DFT results

P-4m2 AlGaAs2(001) [zincblende (100)]/I4mm Pb2ZrTiO6(110) [perovskite (100)] / r2SCAN+rVV10 with HSE06 band edges / VBM of AlGaAs2 relative to Pb2ZrTiO6 2.37 eV / CBM of AlGaAs2 relative to Pb2ZrTiO6 1.01 eV
F-43m InSb(100)/P2_1/c ZrO2(11-1) / r2SCAN+rVV10 with HSE06 band edges / VBM of InSb relative to ZrO2 3.99 eV / CBM of InSb relative to ZrO2 -1.15 eV